Computed values

At the r2SCAN+rVV10 level, the etch step (*Si)2(*SiCl)CCl + HCl(g) → (*Si)2CHCl + *SiCl2 (HCl breaking the C-Si dimer bond; C in place of the reacting Si atom) on Cl-Si(100) surface (2×1, 1 Cl on each dimer atom) (1.18 nm² cell) shows a length of the new C-H bond in the product of 1.09 Å and a length of the new Si-Cl bond in the product of 2.08 Å.